First-principles data

GdO₄Pa (Pmmn) was studied in r²SCAN, where its volume equals 13.2 A^3/atom.
Within r²SCAN, Bi₅O₁₂Ru₂ (C2/m) is found to have a G-modulus of 44 GPa and a Young's modulus of elasticity of 118 GPa.
NbPd3 (P63/mmc) was studied in r²SCAN, where its enthalpy of formation equals -0.41 eV per atom.
MgNbO₆Ta (P-42₁m) was studied in r²SCAN, where its enthalpy of formation equals -3.04 eV per atom.
As₂CdSn₂ (R-3m) was studied in r²SCAN+rVV10, where its G-modulus equals 27 GPa and its Young's modulus of elasticity equals 70 GPa.
Li4MgO3 (R-3m) was studied in DD-r²SCANH, where its DD-r2SCANH minimum direct gap minus fundamental gap equals 0.00 eV.
CoO₂₄V₅Y₆ (F222) was studied in r²SCAN+U, where its volume equals 13.3 A^3/atom.
A (0001)-oriented surface of C₃SbTi₄ (P6₃/mmc) was studied in r²SCAN, where its surface energy σ equals 0.86 J/m^2.
Cd₅Hg₂Se₆Te₃Zn₂ (P1) was studied in r²SCAN+rVV10, where its ρ_calc equals 6.21 g cm⁻³, its energy above the lowest-energy combination of other phases equals 37 meV atom⁻¹ and its cohesive energy (E_coh) equals 2.52 eV per atom.
Within an optimally tuned hybrid (PBE-based, with a spin-orbit correction), Bi₂InS₁₂Y₅ (C2/c) is found to have a calculated lowest direct band gap minus fundamental band gap from the optimally tuned hybrid of 0.00 eV.
GdNbO₆Ti (Pna2₁) was studied in HSE06, where its calculated direct gap E_g^dir equals 4.67 eV.
B₂Se₄Sr (P2₁/c) was studied in r²SCAN, where its ρ_calc equals 4.51 g cm⁻³, its energy above the lowest-energy combination of other phases equals 20 meV atom⁻¹ and its cohesive energy (E_coh) equals 4.28 eV per atom.